Computed values

We ran r²SCAN on HgPb2Sn (Cm) (at 6 GPa) and found that its total density of states (TDOS) at E<sub>F</sub> is 0.448 states/eV per atom and its Fermi-surface average of v<sub>F</sub> is 11.24 10⁵ m/s.
We ran r²SCAN+D3(BJ) on trigonal NbWSe<sub>4</sub> (P-3m1, #164) ((0001) in-plane biaxial strain of -2.4%, no out-of-plane cell relaxation) and found that its nearest-neighbor distance averaged over all atoms is 2.545 Å, its d<sub>min</sub>(Nb–first shell) is 2.562 Å and its first-shell Nb bond distance (max.) is 2.563 Å.